Simulation summary

vacuum-separated ZrO2 (111) slab containing 5 cation planes and constructed from the non-centrosymmetric orthorhombic structure (space group Pca2_1), polar axis c, at +1.5% biaxial strain, with 1 × (OH⁻ added on the positive face and H⁺ added on the negative face) per 47 Å² cell by r2SCAN+rVV10 (remark: not checked against measurements) => (d_1,2 − d_bulk)/d_bulk for cation planes numbered from the +P face 0.6 %, (d_2,3 − d_bulk)/d_bulk for cation planes numbered from the +P face -0.3 %, (d_3,4 − d_bulk)/d_bulk for cation planes numbered from the +P face 0.1 %, (d_4,5 − d_bulk)/d_bulk for cation planes numbered from the +P face -0.4 %
a free-standing (011) film of 7 cation layers cut from non-polar orthorhombic (Pbcn) HfO2, indexed on a 4.9 × 5.7 × 5.2 Å cell, bare by r2SCAN+rVV10 (remark: this method missed its lab check) => bulk-referenced out-of-plane strain between cation planes 1 and 2 (labeled from the surface, two-face average) -18.7 %, bulk-referenced out-of-plane strain between cation planes 2 and 3 (labeled from the surface, two-face average) 1.0 %, bulk-referenced out-of-plane strain between cation planes 3 and 4 (labeled from the surface, two-face average) 1.6 %
vacuum-separated Hf0.5Zr0.5O2 (010) slab containing 6 cation planes and constructed from the non-centrosymmetric orthorhombic structure (space group Pca2_1), polar axis c, Hf and Zr in alternate planes, with 2 × (O added as a peroxide) on each face per 27 Å² cell by r2SCAN+rVV10 (remark: not checked against measurements) => bulk-referenced out-of-plane strain between cation planes 1 and 2 (labeled from the surface, two-face average) 0.3 %, bulk-referenced out-of-plane strain between cation planes 2 and 3 (labeled from the surface, two-face average) -0.1 %, bulk-referenced out-of-plane strain between cation planes 3 and 4 (labeled from the surface, two-face average) -0.1 %